{"compound": "Si(100)-(2×1) with one OH and one H coadsorbed on each dimer in a non-alternating arrangement along the row", "system": "surface Si atom (bonded to H and 2 Si, and to C of the adsorbate; 1.4 Å below the adsorbate-free surface's top heavy atom) beside reacted acetylacetone (enol) (inserted into a surface Si-Si bond), surface concentration Γ = 0.85 nm⁻²", "method": "r2SCAN on r2SCAN+rVV10 geometries", "remark": "other products may be lower", "net Bader charge of the silicon atom in the ground state [e]": 1.26, "Bader charge on Si in the core-hole state, including the charge of the hole [e]": -0.07}
{"compound": "am-SiO2 with a surface OH concentration of 4.1 per nm²", "system": "Si atom (in C3H9Si; bonded to 3 C, and to O of the surface) of the adsorbed product of the step O-H* + SiMe3Cl → O-SiMe3* + HCl, surface concentration Γ = 0.69 nm⁻²", "method": "r2SCAN on r2SCAN+rVV10 geometries", "remark": "one small patch, and a learned potential made the glass; the surface is metastable, as it has a lower form; the product may have lower forms", "net Bader charge of the silicon atom in the ground state [e]": 2.90, "Bader charge on Si in the core-hole state, including the charge of the hole [e]": 2.16, "increase in the adsorbate's Bader electron population with the core hole (an overestimate of the charge transfer)": 0.19}